Crystal	System	Method	Remark	r_min(Ag–Rh) measured from the solute [Å]	Bader charge of the silver solute [e]	Hirshfeld spin moment of the Ag solute [μB]	Silver solute atomic volume from Voronoi analysis [Å³]
Ag at the Rh(111)/TiN(111) coincidence interface with Ti-terminated TiN	most stable site, one solute atom per 1.00 nm², matched at 16:13 surface cells, rotated by 13.9°, TiN strained by -0.4% and -0.4%	r²SCAN	an idealized interface, with no sites tried inside the TiN	2.71	0.05	0.00	14.8